r2SCAN gives As_O (next to 2 Cd and 2 Zn) in CdZn4O5 (Imm2, #44) (on 1 of 15 sublattice sites) (remark: doubtful: two programs disagree under PBEsol) a total spin magnetic moment of the cell of 1 μB and a maximum local spin moment of 0.322 μB.
mBEEF predicts that GdMn2Si2 (I4/mmm, #139) has an electronic DOS in a window of about ±0.4 eV centered on the Fermi energy of 0.554 states/eV per atom, a spin polarisation near the Fermi level of -33.58 % and a maximum local spin moment of 6.855 μB.